compound	space group	system	functional	ionization potential [eV]
Ga<sub>4</sub>NP<sub>2</sub>Sb	P3m1	(11-20) surface, t<sub>film</sub> = 5.7 Å	r²SCAN	5.22